DFT results

[r²SCAN+rVV10] AtPZn2 (I-42d): nearest neighbours (Zn–P) = 2.28 Å, nearest neighbours (Zn–At) = 2.96 Å
[r²SCAN+rVV10] EuPRbS4 (P21/m): nearest neighbours (P–S) = 2.03 Å, nearest neighbours (Eu–S) = 2.93 Å, nearest neighbours (Rb–S) = 3.41 Å
[r²SCAN+rVV10] Nd2PaRb2Se6 (C2/m): nearest neighbours (Pa–Se) = 2.87 Å, nearest neighbours (Nd–Se) = 2.96 Å, nearest neighbours (Rb–Se) = 3.44 Å
[DFT-r2SCAN] AgBa2Ge3Mg4 (P-4m2): nearest neighbours (Mg–Ge) = 2.68 Å, nearest neighbours (Mg–Ag) = 2.74 Å, nearest neighbours (Ba–Ag) = 3.61 Å
[DFT-r2SCAN] O24P6SnTi4 (R-3): nearest neighbours (P–O) = 1.53 Å, nearest neighbours (Ti–O) = 1.87 Å, nearest neighbours (Sn–O) = 2.53 Å
[DFT-r2SCAN] Au3Mg2Zr3 (P63/mcm): nearest neighbours (Mg–Mg) = 2.72 Å, nearest neighbours (Zr–Au) = 2.85 Å
[DFT-r2SCAN] CaIO6Sc (P-31c): nearest neighbours (I–O) = 1.88 Å, nearest neighbours (Sc–O) = 2.11 Å, nearest neighbours (Ca–O) = 2.40 Å
[DFT-r2SCAN] Co2Mg2Y7 (Imm2): nearest neighbours (Y–Co) = 2.70 Å, nearest neighbours (Y–Mg) = 3.23 Å
[DFT-r2SCAN] CsCm(SeO4)2 (P-3): nearest neighbours (Se–O) = 1.62 Å, nearest neighbours (Cm–O) = 2.33 Å, nearest neighbours (Cs–O) = 3.30 Å
[DFT-r2SCAN] Ca2CuGe3Pt4 (P-4m2): nearest neighbours (Pt–Ge) = 2.42 Å, nearest neighbours (Pt–Cu) = 2.52 Å, nearest neighbours (Ca–Pt) = 3.16 Å
[r²SCAN+rVV10] TlAgScCl5 (C2/c): nearest neighbours (Sc–Cl) = 2.45 Å, nearest neighbours (Ag–Cl) = 2.54 Å, nearest neighbours (Tl–Cl) = 3.12 Å
[DFT-r2SCAN] Ag2MnS4Sn (I-4): nearest neighbours (Mn–S) = 2.41 Å, nearest neighbours (Sn–S) = 2.42 Å, nearest neighbours (Ag–S) = 2.55 Å